Computed values

With G0W0@r2SCAN + r2SCAN relaxation energies, we obtain for a Ta interstitial defect (Ta_i) in hafnium oxide (Pca21) (remark: a lower state may be missing; spin-orbit coupling matters here, and is left out; less sure for a partly filled d or f shell; a charge may not be stable; the host's gap may be too narrow; not converged with the cell's size; not checked against measurements) an E(+2/+1) - E_VBM of 3.68 eV.